r2SCAN predicts that C4H5N3O5 (space group P-1) (at 2 GPa) (remark: doubtful) has a mean electron mass of 4.83 electron masses. rev-vdW-DF2 gives AuTlCl4 (space group C2/m) (on the lattice of AuTlBr4) (remark: doubtful) a mean electron mass of 1.39 electron masses. PBEsol predicts that Cs2ThBr6 (space group Fm-3m) (remark: doubtful) has a mean electron mass of 8.12 electron masses. PBEsol+D3 gives RbAlSe2O8 (space group P-3m1) (at 12 GPa) a mean electron mass of 0.50 electron masses. HSE06 gives SrPb2Te3 (space group P-3m1) a mean electron mass of 0.19 electron masses. LDA gives Al6Si5 (space group R-3c) (+2% uniaxial strain along [0001]) a mean electron mass of 0.23 electron masses. SCAN gives NbRb3O4 (space group I-42m) a mean electron mass of 0.58 electron masses. WC predicts that GaCuMgTe3 (space group Cm) has a mean electron mass of 0.08 electron masses. r2SCAN predicts that PdZrHfS6 (space group P1) (+2% biaxial strain in the (010) plane, other dimensions held) has a mean electron mass of 0.70 electron masses. TPSS predicts that MgB2GeO6 (space group R-3) (+4.5% shear strain between [1-100] and [0001]) (remark: doubtful) has a mean electron mass of 1.09 electron masses. PBEsol+U gives Bi3CuO6 (space group P2/m) (remark: doubtful) a mean electron mass of 1.20 electron masses. rev-vdW-DF2 gives PF4 (space group P1) (on the lattice of AsF4) a mean electron mass of 1.93 electron masses.